First-principles data

[HSE06] O interstitial near the SiO₂/Si₃N₄ interface, 0.5 Å from interface 2 in a-SiO₂, bonded to 2 Si for q = +2 and to 2 Si for q = -2 (remark: one site in one model; includes a wider rearrangement of the stack; its depth differs with its charge; this method missed its lab check): defect level (0/-2) above EV of a-Si₃N₄ = 1.56 eV, depth of the (0/-2) defect level below the conduction band edge of amorphous Si₃N₄ = 2.88 eV, defect level (0/-2) above EV of a-SiO₂ = 3.89 eV, depth of the (0/-2) defect level below the conduction band edge of amorphous SiO₂ = 3.58 eV